polar orthorhombic (Pca21) Hf0.5Zr0.5O2 with C on 3.12% of the cation sites, stress-free, one quasi-random Zr16Hf15CO64 cell
functional: r2SCAN+rVV10
average transverse effective charge Z*T of C: 2.53 e
average transverse effective charge Z*T of Hf: 5.23 e
average transverse effective charge Z*T of Zr: 5.29 e
average transverse effective charge Z*T of O: -2.59 e